Simulation summary

| formula | space group | system | theory | remark | result |
|---|---|---|---|---|---|
| α-Al2O3(0001) hydroxylated to 15.3 bridging OH/nm² | - | reaction O-H* + LaCp3 → O-La(C5H5)2* + CpH (first ligand exchange), 1.37 nm² cell | HSE06-D3(BJ)//r2SCAN+rVV10 | not checked against measurements | ΔE from infinitely separated reactants to infinitely separated products -0.91 eV; energy change on going from infinitely separated reactants to surface-bound products, before any desorb -1.38 eV; volatile by-product desorption energy 0.47 eV |
| outward diffusion of C at the Ni/Si-terminated NiSi(010) surface | - | axes b < a < c, 1.7 C atoms/nm², from its most stable site up to 2.15 Å deep to that on the surface | RPBE on rescaled rev-vdW-DF2 geometries | not checked against measurements; a host atom moved far off its site; the saddle leads to a state with a displaced host atom | overall activation energy (no ZPE) 0.68 eV |
| alpha-quartz SiO2 | P3221 | Sn on Si's site next to interstitial H, net spin 1 μB at charge 0 and 0 μB at charge -1 | HSE06 hybrid DFT | it has rearranged away from the named sites; such values missed their lab check | energy released on relaxing charge state 0 from the equilibrium geometry of charge state -1 to its own 1.44 eV; Huang–Rhys factor in charge state 0, starting from the geometry of charge state -1 46; effective harmonic phonon energy of the q = 0 potential energy curve in the 0/-1 configuration coordinate diagram 26 meV; energy released on relaxing charge state -1 from the equilibrium geometry of charge state 0 to its own 1.82 eV; Huang–Rhys factor in charge state -1, starting from the geometry of charge state 0 58; effective harmonic phonon energy of the q = -1 potential energy curve in the 0/-1 configuration coordinate diagram 27 meV |
| amorphous Ga-Zn oxide (Ga:Zn = 2:1) | - | Ga atom (neighbours O at 1.81, 1.87 and 1.91 Å; nearest metal Zn at 3.00 Å; 1.74 Å from the defect) with the most spin in its sphere at an O vacancy (charge +1; the missing O was bonded to 2 Ga and 1 Zn; nearest metals Ga at 1.7 Å, Ga at 1.8 Å, Zn at 2.1 Å, Zn at 3.1 Å and Ga at 3.3 Å) | LAK on r2SCAN geometries | a learned potential made the glass; this form is never the stable one in HSE06 | integrated s spin density within the atom's PAW sphere 0.086 electrons; p-orbital spin population in the atom's PAW sphere 0.085 electrons; d spin density integrated over the atom's PAW sphere 0.009 electrons |